[DFT-r2SCAN] amorphous InGaZnO4 (cooled at 270 K/ps), O atom (bonded to 1 In, 1 Ga and 1 Zn; 2.64 Å from the defect) at an O vacancy holding one H (charge +1; as H on metal; the missing O was bonded to 2 In, 1 Ga and 1 Zn; nearest metals Ga at 1.8 Å, In at 2.2 Å, In at 2.3 Å, Zn at 2.4 Å and In at 3.6 Å) (remark: such values missed their lab check; a learned potential made the glass): C_Q(¹⁷O) = 4.90 MHz, asymmetry parameter of the nuclear quadrupole interaction = 0.35